Computed values

At the vdW-DF2 level, monoclinic iron monosilicide (FeSi) (P21/c, No. 14) (+1.6% axial strain along [100] at fixed cross-section) shows a net magnetic moment of 0.43 μB per atom. When unstrained FeSi (phase not stated) is measured, the saturation moment per atom is 0.1 μB (5 K, disordered alloy, per Fe atom, magnetisation measurements).

According to LDA, trigonal CrAg2O2 (P-3m1, No. 164) (parallel (FM) spin order) has a net magnetic moment of 0.53 μB per atom.

At the HLE17 level, tetragonal potassium pentachlorooxomolybdate(V) (K2MoOCl5) (I4mm, No. 107) shows a net magnetic moment of 0.11 μB per atom.

At the SOGGA11 level, orthorhombic Co3Si (Cmcm, No. 63) shows a net magnetic moment of 0.72 μB per atom.

At the LDA level, Mn6CN2 (P-31m) (at 5 GPa) (remark: doubtful: it relaxed to a cell whose proportions differ from the given one's by over 8%) shows a net magnetic moment of 0.00 μB per atom.

At the PBEsol level, Co3PdPt2 (Amm2) (on the lattice of Co3PdNi2) shows a net magnetic moment of 1.06 μB per atom.

According to PBEsol, monoclinic Au4PtCr3 (P2/m, No. 10) (+1.2% [100] uniaxial strain) has a net magnetic moment of 0.00 μB per atom.

At the TM level, Co9ZnGa2 (P4/mmm) (-4.5% biaxial strain in the (001) plane) shows a net magnetic moment of 1.06 μB per atom.